First-principles data

An O atom (neighbours Ga at 1.87 Å (which has 3 O), Ga at 1.95 Å (5 O), Ga at 1.95 Å (4 O); 1.91 Å from the defect) at an O vacancy holding one H (charge 0; as H on metal; the missing O was bonded to 3 Ga; nearest metals Ga at 1.2 Å, Ga at 1.8 Å, Ga at 2.5 Å, Ga at 3.1 Å and Ga at 3.2 Å) in amorphous Ga2O3 was studied in r²SCAN (remark: a learned potential made the glass; this form is never the stable one in HSE06), where its s-projected atomic spin population (PAW sphere) equals 0.004 electrons and its p-orbital spin population in the atom's PAW sphere equals 0.074 electrons.
An H atom (neighbours Zn at 1.59 Å (which has 3 O), Zn at 1.68 Å (3 O); nearest O at 2.51 and 2.57 Å) at an O vacancy holding one H (charge 0; as H on metal; the missing O was bonded to 2 In and 2 Zn; nearest metals Zn at 1.7 Å, Zn at 1.7 Å, In at 2.7 Å, Ga at 3.0 Å and In at 3.2 Å) in melt-quenched amorphous InGaZnO<sub>4</sub> (quench rate 270 K/ps) was studied in HSE06 on r2SCAN geometries (remark: a learned potential made the glass; the structure isn't a minimum in HSE06; it may ionize in a larger cell; this form is never the stable one in HSE06), where its s-projected atomic spin population (PAW sphere) equals 0.002 electrons.
Within HSE06 on r2SCAN geometries, an In atom (neighbours O at 2.05, 2.15, 2.17, 2.17 and 2.25 Å; nearest metal Ga at 3.09 Å; 4.56 Å from the defect) at an O vacancy (charge +1; the missing O was bonded to 2 In and 1 Ga; nearest metals Ga at 2.0 Å, In at 2.3 Å, In at 2.7 Å, Zn at 3.6 Å and Ga at 3.8 Å) in amorphous In-Ga-Zn oxide (In:Ga:Zn = 10:1:1) (remark: a learned potential made the glass; this form is never the stable one in HSE06) is found to have a s-projected atomic spin population (PAW sphere) of 0.006 electrons, a p-orbital spin population in the atom's PAW sphere of 0.002 electrons and a n<sub>d</sub>↑ − n<sub>d</sub>↓ in the atom's PAW sphere of 0.000 electrons.
Within r²SCAN, an In atom (neighbours O at 2.11, 2.12, 2.13, 2.15 and 2.25 Å; nearest metal Zn at 2.99 Å; 2.02 Å from the defect) at an O vacancy holding one H (charge 0; as H on metal; the missing O was bonded to 2 In and 2 Zn; nearest metals In at 1.8 Å, In at 2.0 Å, In at 2.5 Å, Zn at 2.5 Å and Zn at 2.8 Å) in amorphous In-Ga-Zn-O (In:Ga:Zn = 5:1:6) (remark: a learned potential made the glass; it may ionize in a larger cell; this form is never the stable one in HSE06) is found to have a s-projected atomic spin population (PAW sphere) of 0.027 electrons, a p-orbital spin population in the atom's PAW sphere of 0.030 electrons and a n<sub>d</sub>↑ − n<sub>d</sub>↓ in the atom's PAW sphere of 0.012 electrons.
A Zn atom (neighbours O at 1.87, 1.98, 1.98 and 2.06 Å; nearest metal Zn at 2.60 Å; 4.36 Å from the defect) at interstitial H (charge 0; as H on metal; nearest metals Zn at 1.7 Å, Zn at 1.8 Å, Zn at 2.1 Å, Zn at 3.5 Å and Ga at 3.5 Å) in amorphous In-Ga-Zn-O (In:Ga:Zn = 2:1:3) was studied in r²SCAN (remark: a learned potential made the glass; the structure isn't a minimum in HSE06; this form is never the stable one in HSE06), where its s-projected atomic spin population (PAW sphere) equals -0.007 electrons, its p-orbital spin population in the atom's PAW sphere equals -0.003 electrons and its n<sub>d</sub>↑ − n<sub>d</sub>↓ in the atom's PAW sphere equals 0.044 electrons.
An H atom (neighbours Ga at 1.57 Å (which has 3 O); nearest O at 2.66 and 2.73 Å) at an O vacancy holding one H (charge 0; as H on metal; the missing O was bonded to 1 In and 2 Ga; nearest metals Ga at 1.9 Å, In at 2.1 Å, Ga at 2.1 Å, Ga at 3.1 Å and Ga at 3.6 Å) in amorphous In-Ga oxide (In:Ga = 1:5) was studied in HSE06 on r2SCAN geometries (remark: a learned potential made the glass; this form is never the stable one in HSE06), where its s-projected atomic spin population (PAW sphere) equals 0.016 electrons.
Within r²SCAN, an In atom (neighbours O at 2.13, 2.14, 2.17, 2.22, 2.26 and 2.27 Å; nearest metal In at 3.14 Å; 3.04 Å from the defect) at interstitial H (charge 0; as H on metal; nearest metals Zn at 1.9 Å, Zn at 2.8 Å, Zn at 3.0 Å, In at 3.0 Å and In at 3.1 Å) in amorphous In-Zn oxide (In:Zn = 5:1) (remark: a learned potential made the glass; this form is never the stable one in HSE06) is found to have a s-projected atomic spin population (PAW sphere) of -0.002 electrons, a p-orbital spin population in the atom's PAW sphere of -0.001 electrons and a n<sub>d</sub>↑ − n<sub>d</sub>↓ in the atom's PAW sphere of 0.000 electrons.
A Ga atom (neighbours O at 1.79, 1.85, 1.85 and 2.13 Å; nearest metal Ga at 2.82 Å; 2.05 Å from the defect) at an O vacancy (charge +1; the missing O was bonded to 2 Ga and 2 Zn; nearest metals Ga at 2.0 Å, Ga at 2.1 Å, Zn at 2.5 Å, Zn at 2.7 Å and Ga at 3.1 Å) in non-crystalline Ga-Zn oxide of metal composition Ga:Zn = 5:1 was studied in LAK on r2SCAN geometries (remark: a learned potential made the glass; this form is never the stable one in HSE06), where its s-projected atomic spin population (PAW sphere) equals 0.005 electrons, its p-orbital spin population in the atom's PAW sphere equals 0.002 electrons and its n<sub>d</sub>↑ − n<sub>d</sub>↓ in the atom's PAW sphere equals 0.000 electrons.
Within LAK on r2SCAN geometries, an In atom (neighbours O at 2.07, 2.16, 2.18, 2.31 and 2.37 Å; nearest metal In at 3.23 Å; 2.38 Å from the defect) at an O vacancy (charge +1; the missing O was bonded to 4 In; nearest metals In at 2.2 Å, In at 2.3 Å, In at 2.3 Å, In at 2.4 Å and In at 3.6 Å) in amorphous In-Ga oxide (In:Ga = 3:1) (remark: a learned potential made the glass; it may ionize in a larger cell; this form is never the stable one in HSE06) is found to have a s-projected atomic spin population (PAW sphere) of 0.011 electrons, a p-orbital spin population in the atom's PAW sphere of 0.008 electrons and a n<sub>d</sub>↑ − n<sub>d</sub>↓ in the atom's PAW sphere of 0.005 electrons.
An In atom (neighbours O at 2.06, 2.17, 2.18 and 2.31 Å; nearest metal Zn at 3.01 Å; 2.12 Å from the defect) with the most spin in its sphere at an O vacancy (charge +1; the missing O was bonded to 3 In and 1 Zn; nearest metals Zn at 2.0 Å, In at 2.1 Å, In at 2.5 Å, In at 3.0 Å and Zn at 3.6 Å) in amorphous In-Ga-Zn-O (In:Ga:Zn = 4:2:3) was studied in LAK on r2SCAN geometries (remark: a learned potential made the glass; it may ionize in a larger cell; this form is never the stable one in HSE06), where its s-projected atomic spin population (PAW sphere) equals 0.083 electrons, its p-orbital spin population in the atom's PAW sphere equals 0.048 electrons and its n<sub>d</sub>↑ − n<sub>d</sub>↓ in the atom's PAW sphere equals 0.007 electrons.
A Ga atom (neighbours O at 1.84, 1.85 and 1.88 Å; nearest metal Zn at 2.83 Å; 1.7 Å from the defect) with the most spin in its sphere at an O vacancy holding one H (charge 0; as H on metal; the missing O was bonded to 1 Ga and 3 Zn; nearest metals Ga at 1.7 Å, Zn at 2.0 Å, Zn at 2.0 Å, Zn at 2.2 Å and Zn at 3.1 Å) in non-crystalline Ga-Zn oxide of metal composition Ga:Zn = 1:5 was studied in HSE06 on r2SCAN geometries (remark: a learned potential made the glass; this form is never the stable one in HSE06), where its s-projected atomic spin population (PAW sphere) equals 0.085 electrons, its p-orbital spin population in the atom's PAW sphere equals 0.102 electrons and its n<sub>d</sub>↑ − n<sub>d</sub>↓ in the atom's PAW sphere equals 0.013 electrons.
An O atom (neighbours Ga at 1.83 Å (which has 4 O), Ga at 1.86 Å (3 O), Zn at 2.07 Å (4 O); 2.73 Å from the defect) at an O vacancy (charge +1; the missing O was bonded to 3 Ga; nearest metals Ga at 1.6 Å, Ga at 1.9 Å, Ga at 2.2 Å, Zn at 3.4 Å and Ga at 3.5 Å) in non-crystalline Ga-Zn oxide of metal composition Ga:Zn = 2:1 was studied in LAK on r2SCAN geometries (remark: a learned potential made the glass; this form is never the stable one in HSE06), where its s-projected atomic spin population (PAW sphere) equals 0.004 electrons and its p-orbital spin population in the atom's PAW sphere equals 0.057 electrons.